Calculated properties

Na6ZnAlSn in C2/m, #12, periodic 2/2 multilayer; PBE; calculated band-gap energy: 0.00 eV